First-principles data

DFT-PBEsol run on In₂AgNi in No. 44 finished: isotropic aggregate VS = 2.011 km s⁻¹, θD from elastic constants = 254.7 K
DFT-PBEsol run on Ga₂Al₂NPAs₂ in No. 5 finished: isotropic aggregate VS = 3.428 km s⁻¹, θD from elastic constants = 429.2 K
PET-MAD-S 1.6 (machine-learned potential) run on ordered LaSi₀.₁₂₅Ge₀.₈₇₅ in No. 8 finished: isotropic aggregate VS = 1.877 km s⁻¹, θD from elastic constants = 209.8 K
MACE-MPA-0 (machine-learned potential) run on Al₄Rh₂Ru₄TiTa in No. 107 finished: isotropic aggregate VS = 3.404 km s⁻¹, θD from elastic constants = 466.4 K
DFT-r2SCAN run on ordered Mg₁.₅Zn₀.₅GaPN₄ in No. 1 finished: isotropic aggregate VS = 4.707 km s⁻¹, θD from elastic constants = 704.0 K
PET-MAD-S 1.6 (machine-learned potential) run on ordered Cs₁.₅K₀.₅LiSb in No. 6 finished: isotropic aggregate VS = 1.425 km s⁻¹, θD from elastic constants = 136.4 K
PET-MAD-S 1.6 (machine-learned potential) run on ordered TiTa₀.₅Nb₀.₅Mo₆ in No. 139 finished: isotropic aggregate VS = 2.809 km s⁻¹, θD from elastic constants = 371.3 K
PET-MAD-S 1.6+D3(BJ) (machine-learned potential) run on Ag₂MgSiTe₃S in No. 8 finished: isotropic aggregate VS = 1.686 km s⁻¹, θD from elastic constants = 186.4 K
Stillinger-Weber (force field) run on CdHgZn6Te7Se in Cm finished: isotropic aggregate VS = 1.838 km s⁻¹, θD from elastic constants = 200.1 K
DFT-PBEsol run on SnCdTlKTe₄ in No. 23 finished: isotropic aggregate VS = 1.454 km s⁻¹, θD from elastic constants = 151.4 K
DFT-PBEsol run on MgCoNi2N in P4/mmm finished: isotropic aggregate VS = 3.623 km s⁻¹, θD from elastic constants = 548.4 K
PET-OMat-S (machine-learned potential) run on V6MoWMn8 in Fmmm finished: isotropic aggregate VS = 3.628 km s⁻¹, θD from elastic constants = 521.9 K
DFT-PBEsol run on Fe2Rh3Cu in P-3m1 finished: isotropic aggregate VS = 2.565 km s⁻¹, θD from elastic constants = 367.5 K
MACE-MPA-0 (machine-learned potential) run on YKSiSe₂S₂ in No. 4 finished: isotropic aggregate VS = 1.919 km s⁻¹, θD from elastic constants = 210.9 K
MACE-MPA-0+D3(BJ) (machine-learned potential) run on ordered LiHf₀.₇₅Ti₀.₂₅RhPb in No. 215 finished: isotropic aggregate VS = 2.311 km s⁻¹, θD from elastic constants = 303.0 K
PET-OMat-S (machine-learned potential) run on EuBaH₂Cl₂ in No. 74 finished: isotropic aggregate VS = 2.044 km s⁻¹, θD from elastic constants = 243.4 K
MACE-MPA-0 (machine-learned potential) run on Ag₃CdSc₈ in No. 12 finished: isotropic aggregate VS = 2.332 km s⁻¹, θD from elastic constants = 273.8 K
DFT-PBEsol run on CaRb₂Br₄ in No. 12 finished: isotropic aggregate VS = 1.530 km s⁻¹, θD from elastic constants = 155.8 K
PET-OMAD-S (machine-learned potential) run on Ga₂AlCuIr₄ in No. 38 finished: isotropic aggregate VS = 2.447 km s⁻¹, θD from elastic constants = 343.9 K
SevenNet-0 (machine-learned potential) run on Mo6SbAs in Pm-3 finished: isotropic aggregate VS = 2.551 km s⁻¹, θD from elastic constants = 339.9 K
SevenNet-0 (machine-learned potential) run on PbSnCd₂PAs₃ in No. 1 finished: isotropic aggregate VS = 1.471 km s⁻¹, θD from elastic constants = 159.5 K
PET-OMat-S (machine-learned potential) run on ZnCdMgSe₂S in No. 5 finished: isotropic aggregate VS = 2.133 km s⁻¹, θD from elastic constants = 242.1 K
DFT-PBEsol run on ordered Cd₀.₂Zn₀.₈S₀.₆Te₀.₄ in No. 44 finished: isotropic aggregate VS = 2.204 km s⁻¹, θD from elastic constants = 256.5 K
PET-OMat-S (machine-learned potential) run on Ca4Pd2CuAgP4 in Imm2 finished: isotropic aggregate VS = 2.685 km s⁻¹, θD from elastic constants = 328.2 K